Computed values

r2SCAN gives the (0001) surface of MoSi2 (molybdenum disilicide) (P6_222, hexagonal) (C40 structure, Mo atom 2.27 Å beneath the top atom of a 19.7 Å slab, relaxed with 1×1 periodicity, cut through a 2.19 Å interplanar gap, Mo and Si exposed on each face) (remark: treated as a metal, though r2SCAN gives it a small gap) an atomic displacement along the outward surface normal from the bulk-truncated position of -0.04 Å, a displacement parallel to the surface from the ideal bulk site of 0.00 Å, a net Bader charge of 0.18 e and a d_min(Mo-Si) of 2.533 Å. PBEsol gives a kink in the A step (close-packed, with a square microfacet) on the (111) surface of Co (Fm-3m) (unreconstructed, from the vicinal (9 7 13) surface with kinks 6.1 Å apart and terraces 8.2 Å wide, mean over the Co atoms with 10 neighbours within 2.94 Å) a displacement u_⊥ from the bulk lattice site (normal to the vicinal plane, positive outwards) of 0.04 Å, a mean bond strain with respect to the bulk crystal of -0.2 %, a centre of the occupied d band (ε_d − E_F) of -2.13 eV and a site-resolved magnetic moment of 1.68 Bohr magnetons. PBEsol gives the [010]-oriented step edge on the (100) face of Pt (platinum) (Fm-3m, cubic) (unreconstructed monolayer-high step modeled by a (401) vicinal slab with 7.8 Å terraces, site-averaged over Pt having 8 neighbors within a radius of 3.32 Å) a displacement u_⊥ from the bulk lattice site (normal to the vicinal plane, positive outwards) of -0.10 Å, a mean bond strain with respect to the bulk crystal of -1.4 % and a centre of the occupied d band (ε_d − E_F) of -2.70 eV. r2SCAN gives the (111) surface of SrTiO3 (strontium titanium oxide) (Pm-3m, cubic) (cubic perovskite structure, 15.8 Å slab, relaxed in the 1×1 cell, a cut that shares one atomic plane's atoms between the two sides, with O outermost on one side and Sr and O on the other, on the side cut with O outermost, for the outermost O atom) (remark: in r2SCAN the structure is unstable, or nearly so, even before it's strained; may depend on the slab's thickness) an atomic displacement along the outward surface normal from the bulk-truncated position of -0.24 Å, a displacement parallel to the surface from the ideal bulk site of 0.24 Å, a net Bader charge of -1.08 e and a d_min(O-Ti) of 1.686 Å. r2SCAN predicts that the (211) surface of Rh (metallic rhodium) (Fm-3m, cubic) (15.5 Å slab model cut between planes separated by 0.78 Å, positions optimized in a (1×1) cell, rhodium site 1.37 Å deeper than the outermost atom) (remark: r2SCAN probably overstates the clean faces' magnetism) has an atomic displacement along the outward surface normal from the bulk-truncated position of 0.04 Å, a displacement parallel to the surface from the ideal bulk site of 0.01 Å, a net Bader charge of -0.03 e and a d_min(Rh-Rh) of 2.636 Å. PBEsol predicts that a step kink (step edge ∥ [1-11]) on the (110) surface of NiAl (nickel monoaluminide) (Pm-3m, cubic) (bulk-terminated, unreconstructed (10 7 -2) vicinal slab, kinks every 11.6 Å on 8.5 Å terraces, Al excess of 0.5 atoms per kink over bulk plus terraces, average over 10-fold-coordinated Ni (cutoff 2.98 Å)) has a displacement u_⊥ from the bulk lattice site (normal to the vicinal plane, positive outwards) of -0.12 Å, a mean bond strain with respect to the bulk crystal of -1.9 % and a centre of the occupied d band (ε_d − E_F) of -2.00 eV. r2SCAN gives the (111) surface of CdS (F-43m) (20.4 Å slab, relaxed in the 1×1 cell, cut between atomic planes 2.54 Å apart, with Cd outermost on one side and S on the other, on the side cut with Cd outermost, for the outermost Cd atom) (remark: may depend on the slab's thickness) an atomic displacement along the outward surface normal from the bulk-truncated position of -0.15 Å, a displacement parallel to the surface from the ideal bulk site of 0.01 Å, a net Bader charge of 0.74 e and a d_min(Cd-S) of 2.47 Å. r2SCAN predicts that the (01-12) surface of LiTaO3 (lithium tantalate) (R3c, rhombohedral) (oxygen atom 0.16 Å under the outermost atom on the Li-terminated face of a relaxed 18.7 Å LiNbO3-type slab, 1×1 surface unit cell, cut between layers 1.03 Å apart, back face O-terminated) (remark: may depend on the slab's thickness) has an atomic displacement along the outward surface normal from the bulk-truncated position of 0.08 Å, a displacement parallel to the surface from the ideal bulk site of 0.04 Å, a net Bader charge of -1.28 e and a d_min(O-Ta) of 1.836 Å. PBEsol gives the [010]-oriented step edge on the (100) face of Ni (nickel) (Fm-3m, cubic) (vicinal (401), 6.9 Å terraces, step height 1 ML, no reconstruction, Ni site with CN = 6 for r_cut = 2.94 Å) a displacement u_⊥ from the bulk lattice site (normal to the vicinal plane, positive outwards) of -0.11 Å, a mean bond strain with respect to the bulk crystal of -2.7 %, a centre of the occupied d band (ε_d − E_F) of -1.60 eV and a site-resolved magnetic moment of 0.78 Bohr magnetons. r2SCAN gives the (10-10) surface of ZrB2 (zirconium diboride) (P6/mmm, hexagonal) (AlB2-type, 16.5 Å thick slab, relaxed (1×1) surface cell, cleaved between atomic layers 0.91 Å apart, opposite faces B- and Zr-terminated, topmost B atom of the B-terminated face) (remark: r2SCAN probably overstates the clean faces' magnetism) an atomic displacement along the outward surface normal from the bulk-truncated position of -0.31 Å, a displacement parallel to the surface from the ideal bulk site of 0.00 Å, a net Bader charge of -0.72 e and a d_min(B-B) of 1.668 Å. r2SCAN gives the (211) surface of CaO (Fm-3m) (15.6 Å slab, relaxed in the 1×1 cell, cut between atomic planes 0.98 Å apart, with Ca and O outermost on both sides, for the outermost Ca atom) an atomic displacement along the outward surface normal from the bulk-truncated position of 0.43 Å, a displacement parallel to the surface from the ideal bulk site of 2.12 Å, a net Bader charge of 1.43 e and a d_min(Ca-O) of 2.1 Å. r2SCAN gives the (0001) surface of TiB2 (titanium diboride) (P6/mmm, hexagonal) (AlB2-type structure, 16.1 Å slab relaxed in a 1×1 surface cell, cleaved between planes 1.61 Å apart, Ti-terminated on one side and B-terminated on the other, on the B-terminated face, for the topmost B atom) (remark: r2SCAN probably overstates the clean faces' magnetism) an atomic displacement along the outward surface normal from the bulk-truncated position of -0.06 Å, a displacement parallel to the surface from the ideal bulk site of 0.00 Å, a net Bader charge of -0.42 e, a d_min(B-B) of 1.746 Å and a site-resolved magnetic moment of 0.00 Bohr magnetons. r2SCAN predicts that Pt3Ti(100) surface (Pm-3m, cubic) (L12, 15.7 Å thick slab, 1×1 relaxation cell, interplanar spacing at the cut 1.96 Å, Pt+Ti-terminated on one side and Pt-terminated on the other, Pt site on the Pt+Ti-terminated side, 1.96 Å beneath the topmost atom) has an atomic displacement along the outward surface normal from the bulk-truncated position of 0.00 Å, a displacement parallel to the surface from the ideal bulk site of 0.00 Å, a net Bader charge of -0.55 e and a d_min(Pt-Pt) of 2.739 Å. r2SCAN gives the (100) surface of KTaO3 (potassium tantalum oxide) (Pm-3m, cubic) (cubic perovskite structure, 16.0 Å slab, relaxed in the 1×1 cell, cut between atomic planes 2.00 Å apart, with K and O outermost on one side and Ta and O on the other, on the side cut with K and O outermost, for the O atom 2.18 Å below the outermost atom) (remark: may depend on the slab's thickness) an atomic displacement along the outward surface normal from the bulk-truncated position of -0.02 Å, a displacement parallel to the surface from the ideal bulk site of 0.00 Å, a net Bader charge of -1.27 e and a d_min(O-Ta) of 2.003 Å.